Computed values

## SiO2 (amorphous, low density), one Kr atom
r2SCAN on r2SCAN+rVV10 geometries results
remark: not checked against measurements; the glass is a bond-switching model
median permeation activation energy E_P (5 cells, maximum along the most favorable pathway through the glass, measured from the free gas): 0.36 eV
median diffusion barrier over 5 cells (highest point on the lowest-barrier path through the glass, relative to the lowest-energy site): 0.48 eV